Simulation summary

compound & theory & remark & result & experiment \\
\hline
KCl (100) [Fm-3m]/K2PtCl4 (001) [P4/mmm] interface & r2SCAN+rVV10 with HSE06 band edges & - & valence band offset ΔE_v (positive if lower in K2PtCl4) -1.60 eV; conduction band offset ΔE_c (positive if lower in K2PtCl4) 1.92 eV & - \\
RbF (100) [Fm-3m]/Bi2TeO5 (100) [Aem2] interface & r2SCAN+rVV10 with HSE06 band edges & - & valence band offset ΔE_v (positive if lower in Bi2TeO5) -2.00 eV; conduction band offset ΔE_c (positive if lower in Bi2TeO5) 2.65 eV & - \\
PrAlO3 (11-20) [R-3c]/GdAlO3 (001) [Pnma] interface & r2SCAN+rVV10 with HSE06 band edges & 4f levels left out & valence band offset ΔE_v (positive if lower in GdAlO3) -0.135 eV; conduction band offset ΔE_c (positive if lower in GdAlO3) -1.53 eV & - \\
RbF (100) [Fm-3m]/K2S3 (100) [Cmc2_1] interface & r2SCAN+rVV10 with HSE06 band edges & - & valence band offset ΔE_v (positive if lower in K2S3) -2.34 eV; conduction band offset ΔE_c (positive if lower in K2S3) 3.04 eV & - \\
SrTiO3 (100) [Pm-3m]/AlP (100) [F-43m] interface, coincidence cell 2 & r2SCAN+rVV10 with HSE06 band edges & - & valence band offset ΔE_v (positive if lower in AlP) -2.33 eV; conduction band offset ΔE_c (positive if lower in AlP) -1.26 eV & - \\
CaZn2As2 (10-11) [P-3m1]/ZnO (10-10) [P6_3mc] interface & r2SCAN+rVV10 with HSE06 band edges & - & valence band offset ΔE_v (positive if lower in ZnO) 2.55 eV; conduction band offset ΔE_c (positive if lower in ZnO) 1.24 eV & - \\
NaF (100) [Fm-3m]/Te (10-10) [P3_121] interface & r2SCAN+rVV10 with HSE06 band edges & - & valence band offset ΔE_v (positive if lower in Te) -3.87 eV; conduction band offset ΔE_c (positive if lower in Te) 4.56 eV & - \\
CdF2 (110) [Fm-3m]/CaGeN2 (110) [I-42d] interface & r2SCAN+rVV10 with HSE06 band edges & - & valence band offset ΔE_v (positive if lower in CaGeN2) -3.61 eV; conduction band offset ΔE_c (positive if lower in CaGeN2) -2.40 eV & - \\
Ca3BiN (110) [Pm-3m]/CaF2 (110) [Fm-3m] interface & r2SCAN+rVV10 with HSE06 band edges & - & valence band offset ΔE_v (positive if lower in CaF2) 7.77 eV; conduction band offset ΔE_c (positive if lower in CaF2) -1.02 eV & - \\
P63mc GaN(0001)A on R-3m B6As(0001), fit 4 & r2SCAN+rVV10 with HSE06 band edges & - & valence band offset ΔE_v (positive if lower in B6As) 0.133 eV; conduction band offset ΔE_c (positive if lower in B6As) -0.0592 eV & - \\
Cs2O (10-14) [R-3m]/Rb2CaH4 (001) [I4/mmm] interface & r2SCAN+rVV10 with HSE06 band edges & - & valence band offset ΔE_v (positive if lower in Rb2CaH4) 1.57 eV; conduction band offset ΔE_c (positive if lower in Rb2CaH4) -0.593 eV & - \\
CaS (100) [Fm-3m]/InGaP2 (001) [P-4m2] [zincblende (100)] interface & r2SCAN+rVV10 with HSE06 band edges & - & valence band offset ΔE_v (positive if lower in InGaP2) -1.44 eV; conduction band offset ΔE_c (positive if lower in InGaP2) 0.176 eV & - \\
MgAl2O4 (110) [Fd-3m]/InP (110) [F-43m] interface & r2SCAN+rVV10 with HSE06 band edges & - & valence band offset ΔE_v (positive if lower in InP) -3.41 eV; conduction band offset ΔE_c (positive if lower in InP) 2.48 eV & - \\
CaO (100) [Fm-3m]/Y2Si2O7 (110) [C2/m] interface, coincidence cell 2 & r2SCAN+rVV10 with HSE06 band edges & - & valence band offset ΔE_v (positive if lower in Y2Si2O7) 1.07 eV; conduction band offset ΔE_c (positive if lower in Y2Si2O7) -0.238 eV & - \\
CaTiO3 (100) [Pnma]/CaPtO3 (110) [Cmcm] interface & r2SCAN+rVV10 with HSE06 band edges & - & valence band offset ΔE_v (positive if lower in CaPtO3) -1.09 eV; conduction band offset ΔE_c (positive if lower in CaPtO3) -0.275 eV & - \\
Al2O3 (01-12) [R-3c]/GeSe (100) [Pnma] interface & r2SCAN+rVV10 with HSE06 band edges & - & valence band offset ΔE_v (positive if lower in GeSe) -3.41 eV; conduction band offset ΔE_c (positive if lower in GeSe) 3.46 eV & - \\
Al2O3 (0001) [R-3c]/Mg3Sb2 (10-11) [P-3m1] interface & r2SCAN+rVV10 with HSE06 band edges & - & valence band offset ΔE_v (positive if lower in Mg3Sb2) -2.89 eV; conduction band offset ΔE_c (positive if lower in Mg3Sb2) 4.78 eV & - \\
CaO (100) [Fm-3m]/GaN (11-20) [P6_3mc] interface & r2SCAN+rVV10 with HSE06 band edges & - & valence band offset ΔE_v (positive if lower in GaN) -0.672 eV; conduction band offset ΔE_c (positive if lower in GaN) 1.44 eV & the interface of GaN with CaO: valence band offset = 1 eV (GaN's edge is the higher, film, XPS), conduction band offset = 2.5 eV (CaO's edge is the higher, film, XPS) \\
ZnSe (110) [F-43m]/NdGaO3 (001) [Pnma] interface & r2SCAN+rVV10 with HSE06 band edges & 4f levels left out & valence band offset ΔE_v (positive if lower in NdGaO3) 2.37 eV; conduction band offset ΔE_c (positive if lower in NdGaO3) -0.960 eV & - \\
Ga2O3 (100) [C2/m]/BN (0001) [P6_3/mmc] interface & r2SCAN+rVV10 with HSE06 band edges & - & valence band offset ΔE_v (positive if lower in BN) -1.41 eV; conduction band offset ΔE_c (positive if lower in BN) -2.76 eV & - \\
GeTe (100) [Fm-3m]/PtP2 (100) [Pa-3] interface & r2SCAN+rVV10 with HSE06 band edges & - & valence band offset ΔE_v (positive if lower in PtP2) 0.859 eV; conduction band offset ΔE_c (positive if lower in PtP2) -0.617 eV & - \\
F-43m GaP(100) on Fm-3m MgSe(100) & r2SCAN+rVV10 with HSE06 band edges & - & valence band offset ΔE_v (positive if lower in MgSe) 0.872 eV; conduction band offset ΔE_c (positive if lower in MgSe) 0.547 eV & - \\
GaS (0001) [P6_3/mmc]/AlNbO4 (001) [C2/m] interface & r2SCAN+rVV10 with HSE06 band edges & - & valence band offset ΔE_v (positive if lower in AlNbO4) 2.08 eV; conduction band offset ΔE_c (positive if lower in AlNbO4) -0.757 eV & - \\
R-3c AlF3(10-11) on R-3c CaCO3(0001), fit 2 & r2SCAN+rVV10 with HSE06 band edges & - & valence band offset ΔE_v (positive if lower in CaCO3) -3.79 eV; conduction band offset ΔE_c (positive if lower in CaCO3) -0.177 eV & - \\